Relaxed structures from a DFT study of interstitial Li at the perfect basal screw dislocation in GaN (P63mc)

They can include metastable forms and reference structures, such as a clean host or a free molecule. Learned potentials proposed many of the starting structures, and made any amorphous part.

The defect in the dipole's cell (Ga288LiN288, charge +1), relaxed in r2SCAN:
577
Lattice="16.6421 -15.5336 1.5917 16.5744 15.5336 -1.592 0 0 12.7345" pbc="T T T"
N 23.271 7.446 -0.687
Ga 10.365 8.083 -0.628
N 12.206 7.453 -0.475
Ga 21.432 8.094 -0.516
N 21.438 10.045 -0.494
Ga 12.213 10.664 -0.485
N 21.431 4.875 -0.409
Ga 12.219 5.5 -0.417
N 17.741 7.456 -0.408
Ga 15.901 8.085 -0.399
N 15.906 10.036 -0.401
Ga 17.745 10.676 -0.395
Ga 21.397 2.927 -0.251
N 15.905 4.865 -0.315
Ga 17.741 5.507 -0.325
N 17.741 12.628 -0.319
Ga 15.906 13.257 -0.293
N 12.204 2.265 -0.185
N 17.723 2.274 -0.14
Ga 15.891 2.915 -0.148
N 15.926 -0.317 0.135
Ga 17.753 0.328 0.109
N 21.433 -0.323 0.197
Ga 12.24 0.32 0.18
N 3.861 2.275 0.21
Ga 29.795 2.948 0.211
N 17.766 -2.904 0.321
Ga 15.927 -2.267 0.297
Ga 23.224 0.352 0.267
Li 27.779 1.525 0.268
N 26.022 2.26 0.321
N 12.246 -2.915 0.389
Ga 21.452 -2.276 0.415
N 10.43 -0.321 0.378
Ga 10.414 -2.264 0.532
N 23.292 -2.897 0.627
Ga 7.61 2.905 0.562
N 7.612 4.855 0.611
Ga 26.044 5.509 0.627
N 10.404 -5.493 0.653
Ga 23.303 -4.855 0.655
N 27.014 -5.493 0.937
Ga 6.701 -4.842 0.94
N 9.43 7.445 0.949
Ga 24.2 8.094 0.884
N 6.693 -2.89 0.966
Ga 27.028 -2.263 1.048
Ga 24.215 2.906 1.028
N 24.225 4.852 0.979
Ga 9.442 5.49 0.964
N 20.504 7.46 1.09
Ga 13.136 8.083 1.125
N 13.141 10.036 1.113
Ga 20.508 10.68 1.115
N 28.862 -2.91 1.213
Ga 4.857 -2.269 1.177
N 27.08 -0.283 1.174
N 9.392 2.251 1.243
N 13.147 4.861 1.198
Ga 20.5 5.513 1.185
N 14.977 7.453 1.193
Ga 18.663 8.093 1.177
N 18.668 10.043 1.188
Ga 14.988 10.657 1.195
Ga 6.647 0.352 1.319
N 18.666 4.87 1.272
Ga 14.982 5.501 1.264
N 14.996 12.608 1.286
Ga 18.666 13.264 1.282
N 4.84 -0.319 1.394
N 20.47 2.273 1.38
Ga 13.134 2.913 1.397
Ga 18.644 2.921 1.43
N 32.541 -0.323 1.463
Ga 28.967 0.173 1.517
Ga 1.159 0.325 1.485
N 14.968 2.271 1.459
N 15.015 -13.266 1.728
N 18.682 -0.317 1.727
Ga 14.998 0.323 1.709
Ga 20.501 0.338 1.742
Ga 18.683 -12.612 1.755
N 13.175 -0.321 1.787
N 28.801 2.219 1.766
Ga 4.796 2.927 1.843
N 18.695 -10.663 1.914
Ga 15.025 -10.02 1.925
N 15.008 -2.908 1.905
Ga 18.687 -2.268 1.906
N 13.18 -10.663 1.993
Ga 20.534 -10.021 2
N 15.008 -8.077 1.994
Ga 18.693 -7.439 2.009
N 18.695 -5.489 1.998
Ga 15.009 -4.855 1.993
N 20.526 -2.903 2.008
Ga 13.17 -2.269 1.954
N 24.316 -0.31 1.996
Ga 9.446 0.322 1.961
N 6.59 2.244 2.026
Ga 26.957 2.966 2.018
N 20.532 -8.073 2.095
Ga 13.169 -7.438 2.062
N 13.171 -5.494 2.076
Ga 20.534 -4.857 2.07
N 9.465 -8.082 2.235
N 9.464 -2.902 2.166
Ga 24.249 -2.26 2.222
N 26.995 4.879 2.186
Ga 6.662 5.49 2.193
Ga 24.235 -7.449 2.3
N 24.245 -5.49 2.266
Ga 9.472 -4.849 2.259
N 7.635 -5.489 2.509
Ga 26.081 -4.854 2.514
Ga 7.642 -2.252 2.548
N 23.271 7.445 2.496
N 26.08 -2.893 2.597
N 10.387 4.853 2.596
Ga 23.27 5.494 2.583
Ga 10.363 8.08 2.555
N 23.205 2.242 2.744
N 12.206 7.452 2.709
Ga 21.432 8.093 2.667
N 21.439 10.044 2.69
Ga 12.209 10.651 2.704
N 3.926 -2.902 2.769
N 7.688 -0.309 2.76
Ga 26.066 0.321 2.799
Ga 10.377 2.909 2.832
N 21.432 4.875 2.774
Ga 12.219 5.499 2.766
N 17.741 7.455 2.776
Ga 15.901 8.084 2.787
N 15.907 10.035 2.788
Ga 17.746 10.675 2.79
Ga 29.804 -2.33 2.853
Ga 21.402 2.925 2.931
N 15.906 4.864 2.869
Ga 17.741 5.506 2.858
N 17.744 12.626 2.867
Ga 15.91 13.256 2.898
Ga 3.907 0.339 3.034
N 12.203 2.265 2.998
N 17.724 2.274 3.043
Ga 15.891 2.915 3.035
N 29.84 -0.375 3.072
N 2.082 -0.318 3.053
Ga 31.653 0.315 3.09
N 17.761 -13.263 3.326
Ga 15.939 -12.618 3.341
N 15.927 -0.318 3.318
Ga 17.753 0.328 3.293
N 21.454 -0.32 3.376
Ga 12.24 0.32 3.363
Ga 23.26 0.347 3.441
N 3.861 2.274 3.395
Ga 29.743 2.903 3.385
N 15.937 -10.671 3.503
Ga 17.776 -10.024 3.513
N 17.766 -2.904 3.505
Ga 15.928 -2.267 3.481
N 25.995 2.247 3.545
N 21.462 -10.656 3.593
Ga 12.259 -10.016 3.612
N 17.769 -8.077 3.594
Ga 15.931 -7.44 3.588
N 15.932 -5.492 3.587
Ga 17.77 -4.854 3.581
N 12.246 -2.915 3.573
Ga 21.461 -2.273 3.596
N 10.43 -0.321 3.562
N 12.24 -8.076 3.662
Ga 21.464 -7.443 3.701
N 21.469 -5.489 3.677
Ga 12.244 -4.859 3.673
Ga 10.414 -2.264 3.717
Ga 7.609 2.904 3.746
Ga 10.398 -7.44 3.814
N 10.404 -5.494 3.838
Ga 23.307 -4.851 3.835
N 23.302 -2.892 3.803
N 7.611 4.854 3.795
Ga 26.043 5.51 3.828
N 23.301 -8.089 3.87
N 27.01 -5.499 4.119
Ga 6.702 -4.843 4.123
N 6.693 -2.89 4.15
Ga 9.442 5.489 4.148
N 9.429 7.444 4.133
Ga 24.199 8.093 4.068
Ga 27.025 -2.276 4.239
Ga 24.202 2.908 4.222
N 24.22 4.855 4.166
N 20.504 7.46 4.273
Ga 13.137 8.079 4.31
N 13.141 10.029 4.298
Ga 20.509 10.679 4.298
N 28.852 -2.934 4.403
Ga 4.858 -2.269 4.361
N 27.049 -0.326 4.379
N 9.392 2.25 4.427
N 13.146 4.861 4.381
Ga 14.982 5.5 4.448
Ga 20.5 5.513 4.367
N 14.977 7.45 4.377
Ga 18.663 8.093 4.361
N 18.669 10.043 4.373
Ga 14.98 10.667 4.379
Ga 6.647 0.352 4.503
N 18.666 4.87 4.455
N 14.979 12.619 4.468
Ga 18.667 13.265 4.467
N 4.84 -0.319 4.578
Ga 28.853 0.31 4.632
N 14.967 2.271 4.641
N 20.47 2.273 4.561
Ga 13.134 2.913 4.58
Ga 18.644 2.92 4.612
N 32.556 -0.326 4.661
Ga 1.165 0.326 4.675
N 14.999 -13.271 4.91
Ga 18.683 -12.613 4.942
N 18.688 -0.317 4.907
Ga 14.998 0.323 4.892
Ga 20.51 0.337 4.919
N 13.175 -0.321 4.971
N 28.81 2.257 4.967
Ga 4.795 2.926 5.027
N 18.696 -10.663 5.099
Ga 15.016 -10.032 5.109
N 15.007 -2.908 5.089
Ga 13.17 -2.269 5.138
Ga 18.69 -2.268 5.087
Ga 9.446 0.322 5.144
Ga 26.984 2.911 5.14
N 13.177 -10.685 5.17
Ga 20.534 -10.021 5.184
N 15.006 -8.084 5.178
Ga 13.169 -7.441 5.249
Ga 18.693 -7.439 5.193
N 18.696 -5.49 5.181
Ga 15.008 -4.856 5.177
N 20.53 -2.903 5.188
N 24.3 -0.313 5.188
N 6.59 2.244 5.21
N 20.532 -8.073 5.278
N 13.171 -5.496 5.26
Ga 20.536 -4.856 5.252
N 9.464 -8.082 5.42
N 24.241 -5.493 5.449
Ga 9.473 -4.85 5.443
N 9.464 -2.903 5.35
Ga 24.247 -2.26 5.406
N 26.995 4.851 5.366
Ga 6.662 5.489 5.377
Ga 24.234 -7.45 5.483
N 7.635 -5.489 5.693
Ga 26.078 -4.861 5.699
Ga 7.642 -2.253 5.732
N 23.27 7.445 5.681
Ga 10.365 8.079 5.739
N 26.071 -2.906 5.786
N 10.387 4.853 5.78
Ga 23.267 5.495 5.768
N 7.688 -0.309 5.944
N 23.195 2.243 5.928
N 12.206 7.449 5.894
Ga 21.431 8.094 5.851
N 21.439 10.045 5.874
Ga 12.211 10.659 5.882
N 3.927 -2.902 5.953
Ga 29.785 -2.284 6.016
Ga 26.051 0.313 5.982
Ga 10.377 2.909 6.016
N 21.429 4.876 5.959
Ga 12.219 5.498 5.95
Ga 17.739 5.507 6.041
N 17.74 7.456 5.959
Ga 15.9 8.087 5.969
N 15.904 10.038 5.968
Ga 17.743 10.677 5.972
N 17.739 12.628 6.049
Ga 21.395 2.927 6.115
N 15.905 4.864 6.053
Ga 15.903 13.259 6.075
N 2.085 -0.318 6.24
N 29.792 -0.332 6.192
Ga 3.909 0.34 6.22
N 12.204 2.265 6.182
N 17.722 2.273 6.225
Ga 15.89 2.914 6.218
Ga 31.618 0.316 6.261
N 17.756 -13.261 6.51
Ga 15.927 -12.62 6.523
N 15.927 -0.318 6.501
Ga 12.24 0.32 6.547
Ga 17.754 0.327 6.473
N 21.446 -0.321 6.561
Ga 23.248 0.349 6.621
N 3.859 2.275 6.579
Ga 29.746 2.91 6.574
N 15.935 -10.673 6.687
Ga 17.773 -10.026 6.696
N 17.767 -2.905 6.687
Ga 15.928 -2.267 6.664
N 10.43 -0.321 6.745
N 25.995 2.242 6.709
N 21.461 -10.657 6.777
Ga 12.254 -10.033 6.791
N 12.24 -8.086 6.845
N 17.769 -8.078 6.777
Ga 15.93 -7.443 6.77
N 15.932 -5.495 6.77
Ga 17.77 -4.855 6.764
N 12.246 -2.916 6.757
Ga 21.458 -2.274 6.78
Ga 21.463 -7.444 6.884
N 21.467 -5.491 6.861
Ga 12.244 -4.86 6.857
Ga 10.414 -2.264 6.9
Ga 7.61 2.905 6.93
Ga 10.401 -7.442 6.998
N 10.405 -5.495 7.021
Ga 23.305 -4.852 7.017
N 23.297 -2.894 6.987
N 7.612 4.855 6.979
Ga 26.048 5.498 6.996
N 23.3 -8.09 7.054
N 27.012 -5.5 7.303
Ga 6.702 -4.844 7.307
N 6.694 -2.891 7.334
N 24.22 4.853 7.348
Ga 9.443 5.49 7.332
N 9.43 7.445 7.318
Ga 24.201 8.092 7.251
Ga 27.021 -2.278 7.418
Ga 24.209 2.906 7.394
Ga 4.859 -2.269 7.545
N 20.502 7.461 7.457
Ga 13.136 8.082 7.492
Ga 18.662 8.094 7.544
N 13.14 10.034 7.479
Ga 20.507 10.68 7.481
N 28.853 -2.924 7.575
N 27.039 -0.329 7.564
N 9.393 2.251 7.611
N 13.147 4.861 7.566
N 18.663 4.871 7.638
Ga 14.982 5.501 7.631
Ga 20.496 5.514 7.55
N 14.976 7.452 7.56
N 18.667 10.044 7.555
Ga 14.98 10.668 7.561
Ga 18.664 13.265 7.648
Ga 6.648 0.353 7.687
N 20.462 2.272 7.743
N 14.978 12.62 7.65
N 4.842 -0.319 7.762
N 32.541 -0.323 7.834
Ga 28.848 0.311 7.784
N 14.968 2.271 7.826
Ga 13.135 2.913 7.764
Ga 18.639 2.921 7.795
Ga 1.155 0.326 7.854
N 15 -13.269 8.099
Ga 18.679 -12.613 8.125
N 18.681 -0.318 8.091
Ga 14.999 0.323 8.075
Ga 20.501 0.337 8.1
N 13.175 -0.321 8.154
N 28.805 2.256 8.159
Ga 4.796 2.927 8.21
N 18.694 -10.663 8.283
Ga 15.015 -10.032 8.293
N 15.008 -2.91 8.272
Ga 13.171 -2.269 8.321
Ga 18.688 -2.269 8.27
Ga 9.447 0.322 8.328
Ga 26.98 2.913 8.289
N 13.177 -10.679 8.36
Ga 20.533 -10.022 8.367
N 15.006 -8.084 8.361
Ga 13.168 -7.446 8.43
Ga 18.692 -7.441 8.376
N 13.17 -5.5 8.443
N 18.694 -5.491 8.365
Ga 15.008 -4.858 8.36
Ga 20.534 -4.858 8.435
N 20.526 -2.905 8.371
N 24.293 -0.316 8.372
N 6.59 2.244 8.394
N 20.531 -8.074 8.461
N 9.465 -2.902 8.533
N 26.993 4.852 8.547
N 9.465 -8.087 8.601
N 24.24 -5.496 8.631
Ga 9.473 -4.85 8.625
Ga 24.243 -2.264 8.588
Ga 6.662 5.49 8.56
Ga 24.234 -7.452 8.666
N 7.636 -5.49 8.876
Ga 26.077 -4.865 8.881
Ga 7.643 -2.252 8.915
Ga 23.263 5.495 8.946
N 23.268 7.446 8.863
Ga 10.364 8.082 8.923
N 26.067 -2.91 8.968
N 10.387 4.854 8.964
Ga 21.43 8.094 9.033
N 3.925 -2.902 9.136
N 7.689 -0.309 9.127
Ga 26.043 0.314 9.146
N 23.181 2.239 9.106
N 21.426 4.876 9.141
Ga 12.219 5.5 9.134
N 12.206 7.453 9.077
N 17.74 7.457 9.143
N 21.438 10.045 9.056
Ga 12.211 10.661 9.064
Ga 29.784 -2.289 9.188
Ga 10.378 2.909 9.2
N 15.905 4.865 9.236
Ga 17.74 5.507 9.225
Ga 15.9 8.087 9.152
N 15.904 10.039 9.151
Ga 17.744 10.677 9.155
N 17.739 12.628 9.231
Ga 21.386 2.928 9.296
Ga 15.904 13.259 9.256
N 2.082 -0.318 9.419
N 29.789 -0.333 9.358
Ga 3.907 0.339 9.401
Ga 31.617 0.316 9.438
N 12.204 2.265 9.366
N 17.723 2.274 9.411
Ga 15.89 2.915 9.403
N 17.752 -13.262 9.695
Ga 15.922 -12.621 9.707
N 15.926 -0.318 9.685
N 21.434 -0.325 9.743
Ga 12.241 0.32 9.731
Ga 17.752 0.327 9.658
Ga 15.927 -2.267 9.848
Ga 23.229 0.348 9.792
N 3.861 2.275 9.761
Ga 29.73 2.9 9.767
N 15.933 -10.674 9.873
Ga 17.772 -10.027 9.88
Ga 17.769 -4.855 9.947
N 12.247 -2.915 9.94
N 17.766 -2.905 9.871
N 10.431 -0.321 9.929
N 25.972 2.251 9.864
N 21.461 -10.656 9.961
Ga 12.252 -10.034 9.975
N 12.239 -8.087 10.03
N 17.768 -8.078 9.961
Ga 15.929 -7.443 9.953
N 15.931 -5.495 9.954
N 21.465 -5.492 10.044
Ga 12.245 -4.859 10.039
Ga 21.452 -2.278 9.962
Ga 21.462 -7.445 10.068
Ga 10.414 -2.264 10.083
Ga 7.61 2.905 10.113
N 23.3 -8.089 10.238
Ga 10.401 -7.439 10.176
N 10.406 -5.493 10.204
Ga 23.303 -4.859 10.199
N 23.291 -2.902 10.166
N 7.612 4.856 10.163
Ga 26.036 5.523 10.163
Ga 24.196 8.097 10.433
N 27.011 -5.495 10.489
Ga 6.701 -4.843 10.489
N 6.693 -2.89 10.517
N 24.217 4.855 10.528
Ga 9.443 5.491 10.515
N 9.43 7.447 10.501
Ga 27.016 -2.287 10.594
Ga 24.183 2.909 10.568
N 20.503 7.461 10.641
Ga 4.857 -2.269 10.728
N 27.024 -0.331 10.742
N 13.147 4.861 10.749
Ga 20.499 5.514 10.736
N 14.976 7.453 10.743
Ga 13.136 8.084 10.676
Ga 18.663 8.094 10.728
N 13.14 10.038 10.663
N 18.668 10.044 10.738
Ga 14.982 10.667 10.744
Ga 20.508 10.68 10.665
N 28.852 -2.918 10.757
N 9.393 2.251 10.794
N 18.665 4.871 10.823
Ga 14.982 5.501 10.815
N 14.982 12.62 10.833
Ga 18.665 13.265 10.831
N 4.84 -0.318 10.945
Ga 28.852 0.277 10.941
Ga 6.647 0.352 10.87
N 20.468 2.273 10.932
Ga 13.134 2.913 10.948
N 32.541 -0.322 11.012
Ga 1.157 0.326 11.034
N 14.968 2.271 11.01
Ga 18.642 2.921 10.981
N 14.988 -13.27 11.289
Ga 18.683 -12.613 11.305
N 13.175 -0.321 11.338
N 18.681 -0.318 11.276
Ga 14.999 0.323 11.259
Ga 20.499 0.337 11.287
N 28.76 2.247 11.377
Ga 4.796 2.927 11.393
Ga 26.919 2.991 11.398
N 13.171 -10.689 11.55
N 18.695 -10.663 11.465
Ga 15.011 -10.033 11.476
N 15.004 -8.085 11.545
N 18.694 -5.49 11.549
Ga 15.008 -4.856 11.543
N 15.008 -2.908 11.456
Ga 13.17 -2.268 11.505
Ga 18.687 -2.268 11.455
Ga 9.446 0.322 11.512
Ga 20.534 -10.022 11.551
N 20.531 -8.073 11.646
Ga 13.168 -7.441 11.612
Ga 18.692 -7.44 11.559
N 13.17 -5.496 11.626
Ga 20.534 -4.858 11.62
N 20.526 -2.904 11.557
N 24.245 -0.337 11.552
N 6.59 2.244 11.577
N 9.464 -2.902 11.717
N 26.986 4.889 11.717
Ga 6.662 5.49 11.744
N 9.461 -8.072 11.781
N 24.241 -5.49 11.817
Ga 9.472 -4.85 11.809
Ga 24.225 -2.287 11.771
Ga 24.234 -7.449 11.851
N 7.634 -5.487 12.06
Ga 26.078 -4.859 12.068
Ga 7.642 -2.252 12.098
N 10.388 4.854 12.147
Ga 23.268 5.495 12.133
N 26.067 -2.896 12.156
N 3.926 -2.902 12.319
N 7.688 -0.309 12.311
Ga 25.952 0.239 12.295
N 23.202 2.241 12.299
Ga 29.791 -2.293 12.371
Ga 10.377 2.909 12.383
N 29.793 -0.329 12.548
N 2.081 -0.317 12.602
Ga 3.907 0.34 12.584
Ga 31.627 0.318 12.618
N 17.759 -13.262 12.875
Ga 15.936 -12.616 12.882
N 15.936 -10.67 13.054
N 21.462 -10.656 13.144
Ga 17.775 -10.024 13.062
N 17.769 -8.076 13.145
Ga 15.931 -7.44 13.135
N 15.931 -5.493 13.137
Ga 17.77 -4.854 13.131
Ga 12.253 -10.019 13.155
N 12.239 -8.077 13.213
N 21.466 -5.491 13.229
Ga 12.244 -4.859 13.223
Ga 21.462 -7.444 13.252
N 23.301 -8.087 13.422
Ga 10.398 -7.439 13.362
